Calculated properties

## Ru(CH3NC(CH3)NCH2)(Me-amd) adsorbed on Al-terminated RuAl(100), Me-amd: N,N'-dimethylacetamidinate
rev-vdW-DF2 results
max. Ru-N bond length (adsorbate): 2.32 Å